Formula  System  Theory  Remark  In 1s binding energy shift without final-state effects, relative to the In average in the defect-free film [eV]  Initial-state In 1s core-level shift (CLS) from the same atom's binding energy in the pristine structure [eV]
a-InGaZnO4 model prepared by cooling at 270 K/ps  In atom (neighbours O at 2.03, 2.05, 2.21, 2.25 and 2.31 Å; nearest metal Ga at 2.88 Å; 2.4 Å from the defect) at an O vacancy (charge +2; the missing O was bonded to 2 In and 2 Zn; nearest metals In at 2.2 Å, In at 2.4 Å, Zn at 2.7 Å, Zn at 2.9 Å and Zn at 3.1 Å)  r²SCAN  not checked against measurements; a learned potential made the glass; without the cell's charged background, about 0.2 eV higher per unit of positive charge; with the core hole its sign may differ  0.69  0.66